cubic LuPd(110) grown on tetragonal AlInAs$_2$(112) [zincblende (110)] by r2SCAN+rVV10 (remark: this method failed a lab check: work of separation) => work of separation (WoS) 1.94 J/m^2